When the gas-phase silylation Ti(N(CH3)2)2Cl2 + Si2H6 → Ti(N(CH3)2)2(SiH3)Cl + SiH3Cl is calculated with ωB97M-V//ωB97X-D3(BJ) (remark: not checked against measurements), the activation enthalpy at 298 K (from separated reactants, singlet path) is 159.7 kJ/mol.